DFT results

Calculations on a technetium dopant on a tin site (TcSn) in rutile stannic oxide (P4<sub>2</sub>/mnm) (charge 0, spin 3/2, about D2h symmetry, nucleus: Tc with 6 O at 2.02 to 2.03 Å, part of the defect and with the most spin) with PBEsol on HSE06 geometries (remark: not checked against measurements) yield a quadrupole coupling eQVzz/h of ⁹⁹Tc of -13.7 MHz.
Calculations on a technetium dopant on a zirconium site (TcZr) in baddeleyite (zirconium dioxide) (charge +2, spin 1/2, about C1 symmetry, nucleus: Tc with 7 O at 1.81 to 2.34 Å, part of the defect and with the most spin) with HSE06 hybrid DFT (remark: not checked against measurements) yield a quadrupole coupling eQVzz/h of ⁹⁹Tc of 65.2 MHz and a field-gradient asymmetry η of 0.59.
Calculations on a technetium dopant on an aluminum site (TcAl) in wurtzite aluminum nitride (P6<sub>3</sub>mc) (charge +1, spin 1/2, about Cs symmetry, nucleus: Tc with 4 N at 1.90 to 2.07 Å, part of the defect and with the most spin) with r²SCAN on HSE06 geometries (remark: not checked against measurements) yield a quadrupole coupling eQVzz/h of ⁹⁹Tc of -41.3 MHz.
With PBEsol on HSE06 geometries, we obtain for a technetium dopant on a germanium site (TcGe) in rutile germania (P4<sub>2</sub>/mnm) (charge +1, spin 1, about C2h symmetry, nucleus: Tc with 6 O at 1.91 to 1.94 Å, part of the defect and with the most spin) (remark: not checked against measurements; the ground state is unsure) a quadrupole coupling eQVzz/h of ⁹⁹Tc of 51.9 MHz.
With PBEsol on HSE06 geometries, we obtain for a technetium dopant on an aluminum site (TcAl) in α-aluminum oxide (R-3c) (charge 0, spin 1, about C1 symmetry, nucleus: Tc with 6 O at 2.00 to 2.06 Å, part of the defect and with the most spin) (remark: not checked against measurements) a quadrupole coupling eQVzz/h of ⁹⁹Tc of -55.2 MHz.
With HSE06 hybrid DFT, we obtain for a technetium dopant on a gallium site in InGaZnO$_4$ (P2/m) (Ga and Zn ordered in rows, charge 0, spin 2, about Cs symmetry, nucleus: Tc with 5 O at 2.00 to 2.20 Å, part of the defect and with the most spin) (remark: not checked against measurements) a quadrupole coupling eQVzz/h of ⁹⁹Tc of 15.4 MHz and a field-gradient asymmetry η of 0.69.